DFT results

DFT-r2SCAN run on orthorhombic sodium monouranate (Cmmm) finished: m_e* = 16.00 m_e
DFT-r2SCAN run on hexagonal praseodymium hydroxide finished: effective mass of holes in the a–b plane = 2.5 m_e, hole mass parallel to the c-axis = 0.73 m_e